According to r2SCAN+rVV10, ThNiPb in P-62m has a density of states within about 0.2 eV of the Fermi level of 0.615 states/eV per atom.
According to DFT-r2SCAN, TaTi3Si3Ge in Pmm2 has a density of states within about 0.2 eV of the Fermi level of 0.533 states/eV per atom.
According to LDA (VWN), a 2D form of TaMoSe4 has a density of states within about 0.2 eV of the Fermi level of 0.582 states/eV per atom.
At the DFT-PBE level, Au2AsCl in R3m, no. 160 shows a density of states within about 0.2 eV of the Fermi level of 0.331 states/eV per atom and a mean Fermi velocity of 4.998 10⁵ m/s.
At the DFT-PBEsol level, CoFePt2Ni4 in Pmmm, no. 47 shows a density of states within about 0.2 eV of the Fermi level of 1.202 states/eV per atom, a spin polarisation near the Fermi level of -67.45 % and a largest spin moment on one atom of 2.961 μB.
According to DFT-r2SCAN, copper gallium disulfide in P3m1, no. 156 (ε_biax = +2% in the (0001) plane) has a density of states within about 0.2 eV of the Fermi level of 0.106 states/eV per atom.
According to SCAN, B1 neodymium monosulfide has a density of states within about 0.2 eV of the Fermi level of 1.071 states/eV per atom, a mean Fermi velocity of 2.645 10⁵ m/s, a spin polarisation near the Fermi level of 70.43 % and a largest spin moment on one atom of 2.921 μB.
At the DFT (LDA) level, NbWS4 in P-6m2, no. 187 (ε_biax = +1% in the (0001) plane) shows a density of states within about 0.2 eV of the Fermi level of 0.423 states/eV per atom, an energy relative to the unstrained cell of 2.921 meV/atom and a mean in-plane stress, positive in tension of 2.741 GPa.
At the DFT-r2SCAN level, ZrSi in Cmmm shows a density of states within about 0.2 eV of the Fermi level of 0.404 states/eV per atom and a mean Fermi velocity of 4.788 10⁵ m/s.
At the DFT-PBEsol level, La2VMnS6 in Fm-3m (remark: not the ground state) shows a density of states within about 0.2 eV of the Fermi level of 0.643 states/eV per atom, a spin polarisation near the Fermi level of 57.72 % and a largest spin moment on one atom of 3.105 μB.
According to r2SCAN+rVV10, Nb2W2Mo3 in R3m (at 20 GPa) has a density of states within about 0.2 eV of the Fermi level of 0.710 states/eV per atom.
At the DFT-PBE level, Sn5As3 in R3m shows a density of states within about 0.2 eV of the Fermi level of 0.572 states/eV per atom.
At the WC level, β-brass (ZnCu) in Pm-3m shows a density of states within about 0.2 eV of the Fermi level of 0.239 states/eV per atom and a mean Fermi velocity of 13.19 10⁵ m/s.
According to DFT-PBE, BaSrSi4 in P-3m1, no. 164 has a density of states within about 0.2 eV of the Fermi level of 0.266 states/eV per atom, a shear modulus (Hill average) of 36.00 GPa, a Young's modulus (Hill average) of 88.00 GPa, an elastic constant C11 of 119.5 GPa, an elastic constant C12 of 39.28 GPa and an elastic constant C13 of 27.02 GPa.
At the DFT-r2SCAN level, Heusler TiRu2Al shows a density of states within about 0.2 eV of the Fermi level of 0.858 states/eV per atom and a mean Fermi velocity of 3.433 10⁵ m/s.
At the rev-vdW-DF2 level, AlBNP in P3m1, no. 156 shows a density of states within about 0.2 eV of the Fermi level of 0.130 states/eV per atom.
According to DFT-r2SCAN, BaScInSi2 in Cmmm has a density of states within about 0.2 eV of the Fermi level of 0.458 states/eV per atom.
At the PBE+SOC level, ZrCu in Pm-3m, no. 221 (+1.5% (001) biaxial strain, out-of-plane dimension fixed) shows a density of states within about 0.2 eV of the Fermi level of 1.438 states/eV per atom and a mean Fermi velocity of 2.842 10⁵ m/s.
At the DFT-r2SCAN level, HfSTe in P3m1, no. 156 (ε_[11-20] = +1%, uniaxial) shows a density of states within about 0.2 eV of the Fermi level of 0.135 states/eV per atom.
At the DFT (LDA) level, Co3PdTe4 in P2/m (-1.2% biaxial strain in the (100) plane) (remark: doubtful) shows a density of states within about 0.2 eV of the Fermi level of 0.957 states/eV per atom.
According to r2SCAN+D3(BJ), cupric chloride in P4/mmm, no. 123 (remark: doubtful) has a density of states within about 0.2 eV of the Fermi level of 0.475 states/eV per atom.
At the DFT-PBE level, GaBBi2 in P3m1, no. 156 (+1.6% (0001) biaxial strain, out-of-plane dimension fixed) shows a density of states within about 0.2 eV of the Fermi level of 0.230 states/eV per atom and a mean in-plane stress, positive in tension of 1.624 GPa.
According to DFT-r2SCAN, IrCo2Si6 in Immm, no. 71 has a density of states within about 0.2 eV of the Fermi level of 0.310 states/eV per atom.
At the DFT-PBEsol level, PbSi3C2Ge2 in P3m1, no. 156 (under 15 GPa) shows a density of states within about 0.2 eV of the Fermi level of 0.201 states/eV per atom.